TaZrCN in Pmm2, orthorhombic (in the unit cell of HfZrCN) was studied in r²SCAN, where its mean density of states in a window of roughly ±0.2 eV centred on EF equals 0.225 states/eV per atom.